Calculated properties

Within PET-OMat-S (machine-learned potential), zirconium carbosulfide (space group R3m) is found to have a G_VRH of 112.9 GPa, a Young's modulus (Voigt–Reuss–Hill average) of 275.1 GPa, a single-crystal elastic constant C11 of 299.0 GPa, a single-crystal elastic constant C12 of 78.88 GPa, a single-crystal elastic constant C13 of 107.7 GPa and a single-crystal elastic constant C33 of 279.8 GPa. ordered CdS0.875Se0.125 (space group P3m1) was studied in Stillinger-Weber (force field), where its atomic volume equals 25 Å³ per atom.